Simulation summary

Calculations on Al3Nb3N8 (P-6) with LDA (remark: doubtful) yield an average distance from the Nb site to its 4 nearest neighbors of 1.912 Å.
With GGA-PBEsol, we obtain for cadmium zinc niobium sulfide (CdZnNb2S7) (C2) an average distance from the Nb site to its 4 nearest neighbors of 2.331 Å.
Calculations on Nb2NPO (P2/m) with GGA-PBEsol yield an average distance from the Nb site to its 4 nearest neighbors of 2.090 Å.
With GGA-PBE, we obtain for Ge4 Nb1 Pb1 Si2 (Pm) an average distance from the Nb site to its 4 nearest neighbors of 2.672 Å.